First-principles data

Formula  Space group  Case  Functional  Result
La2O2Te  I4/mmm, tetragonal  at 600 K  DFT (r2SCAN)  lattice thermal conductivity 3.5 W/m·K; phonon thermal conductivity of the isotopically pure crystal 3.6 W/m·K; lattice contribution to the thermal conductivity with 100 nm grains 2.9 W/m·K; lattice thermal diffusivity αL 2.0 mm²/s; CV/V 1.79 MJ/(m³ K); anharmonic phonon linewidth as a percentage of phonon frequency (weighted by heat capacity) 3.7
33R-SiC  -  at 600 K  DFT (r2SCAN)  lattice thermal conductivity 130 W/m·K; phonon thermal conductivity of the isotopically pure crystal 130 W/m·K; lattice contribution to the thermal conductivity with 100 nm grains 60 W/m·K; lattice thermal diffusivity αL 38 mm²/s; CV/V 3.33 MJ/(m³ K); anharmonic phonon linewidth as a percentage of phonon frequency (weighted by heat capacity) 0.38
Heusler Ru2TiSn  Fm-3m, cubic  at 600 K  DFT (r2SCAN)  lattice thermal conductivity 10 W/m·K; phonon thermal conductivity of the isotopically pure crystal 11 W/m·K; lattice contribution to the thermal conductivity with 100 nm grains 7.9 W/m·K; lattice thermal diffusivity αL 3.8 mm²/s; CV/V 2.66 MJ/(m³ K); anharmonic phonon linewidth as a percentage of phonon frequency (weighted by heat capacity) 0.63
PtGeSe  Pca21  at 600 K  DFT (r2SCAN)  lattice thermal conductivity 7.3 W/m·K; phonon thermal conductivity of the isotopically pure crystal 7.4 W/m·K; lattice contribution to the thermal conductivity with 100 nm grains 4.5 W/m·K; lattice thermal diffusivity αL 3.3 mm²/s; CV/V 2.19 MJ/(m³ K); anharmonic phonon linewidth as a percentage of phonon frequency (weighted by heat capacity) 0.75
AsSeI  P21/c, monoclinic  at 300 K  r2SCAN+rVV10  lattice thermal conductivity 1.1 W/m·K; phonon thermal conductivity of the isotopically pure crystal 1.1 W/m·K; lattice contribution to the thermal conductivity with 100 nm grains 0.92 W/m·K; lattice thermal diffusivity αL 0.83 mm²/s; CV/V 1.33 MJ/(m³ K); anharmonic phonon linewidth as a percentage of phonon frequency (weighted by heat capacity) 1.9
YPSe3S  P-1  at 600 K  r2SCAN+rVV10  lattice thermal conductivity 0.94 W/m·K; phonon thermal conductivity of the isotopically pure crystal 0.95 W/m·K; lattice contribution to the thermal conductivity with 100 nm grains 0.79 W/m·K; lattice thermal diffusivity αL 0.60 mm²/s; CV/V 1.56 MJ/(m³ K); anharmonic phonon linewidth as a percentage of phonon frequency (weighted by heat capacity) 3.6
MgB2C2  Pnnm, orthorhombic  at 300 K  DFT (r2SCAN)  κ_lat (a axis) 53 W/m·K; phonon thermal conductivity along b 12 W/m·K; κL along c 82 W/m·K
GeSi2As3  C2/m  at 600 K  r2SCAN+rVV10  κ_lat (a axis) 2.9 W/m·K; phonon thermal conductivity along b 19 W/m·K; κL along c 4.0 W/m·K